Mo2RhNi [Pmmn, orthorhombic] by DFT (r2SCAN) => optical reflectivity at a wavelength of 589 nm 61.60 %, RI at 589 nm 4.313, extinction coefficient at 589 nm 4.086, RI at 193 nm 1.023, extinction coefficient at 193 nm 2.732